Simulation summary

Calculations on decomposition of adsorbed CH₃C(CH)CH to adsorbed CH₃CCH and adsorbed CH on the Mo(321) surface with RPBE//rev-vdW-DF2 yield a barrier height from the adsorbed reactant to the transition state of 0.84 eV. Calculations on the surface reaction SiH₂N(C(CH₃)(NCH₃))(CH₃)(ads) → Me-amd(ads) + SiH₂(ads) on Ru(10-15) (Me-amd: N,N'-dimethylacetamidinate) with r2SCAN+rVV10//rev-vdW-DF2 (remark: the same calculation in rev-vdW-DF2 missed its lab check; further bonds break past the saddle) yield a barrier height from the adsorbed reactant to the transition state of 0.24 eV.